Simulation summary

film of cubic RuAl(100) on cubic Cs$_2$TeBr$_6$(100) by r2SCAN+rVV10 (remark: this method failed a lab check: work of separation) -> work of separation (WoS) 0.55 J m⁻²
film of cubic ErNiSb(110) on trigonal CaMg$_2$N$_2$(0001) by r2SCAN+rVV10 -> work of separation (WoS) 1.30 J m⁻², shortest interfacial contact distance 2.30 Å, potential step due to the interface dipole 1.94 eV
Pm-3m TiTc(110) on F-43m InP(110) by r2SCAN+rVV10 (remark: this method failed a lab check: work of separation) -> work of separation (WoS) 2.83 J m⁻²
I-4 Ni3P(110) on Fm-3m LiH(100) by r2SCAN+rVV10 (remark: this method failed a lab check: work of separation) -> work of separation (WoS) 1.13 J m⁻²